Ga replacing Si paired with P replacing Si in α-quartz O2Si (charge -1, spin 1/2, about C1 symmetry, nucleus: O with 2 Si at 1.62 Å, 4.13 Å from the atom with the most spin) was studied in hybrid DFT (HSE06) (remark: this charge is never the stable one), where its net p spin on the atom (in its PAW sphere) equals 0.007 electrons.
Au replacing Hf in m-HfO2 (charge -2, spin 1/2, about C1 symmetry, nucleus: O with 2 Hf at 1.98 to 2.10 Å and 1 Au at 2.06 Å, 2.06 Å from the atom with the most spin) was studied in hybrid DFT (HSE06), where its net p spin on the atom (in its PAW sphere) equals 0.076 electrons.
Within hybrid DFT (HSE06), N replacing O in theta-Al2O3 (charge +2, spin 1/2, on the O site with 3 Al at a mean 1.83 Å, about C1 symmetry, nucleus: O with 3 Al at 1.73 to 1.87 Å, 2.7 Å from the atom with the most spin) is found to have a net p spin on the atom (in its PAW sphere) of 0.019 electrons.